- monoclinic BaPt2Sb2 [C2/m]: r²SCAN formation energy -0.90 eV per atom
- monoclinic Ba2AlTe4 [P2_1/m]: a search for surface states (r2SCAN+rVV10, from the crystal's gap and with no slab) (remark: with no slab calculated) computed semilocal surface band gap 0.00 eV
- tetragonal TlInSe2 [I4/mcm], start: r²SCAN: G0W0@r2SCAN least direct gap by G0W0 from r2SCAN 1.55 eV, excess of the least direct gap over the band gap by G0W0 from r2SCAN 0.00 eV [expt.: smallest direct gap = 1.36 eV (TlSe type, single crystal, forbidden direct transition fit, optical absorption)]
- hexagonal LaMg3Ag2 [P6/mmm]: r²SCAN density 5.11 g/cm³, energy above competing phases 0 meV/atom, cohesive energy 2.70 eV/atom, states at Fermi level 0.66 per eV per atom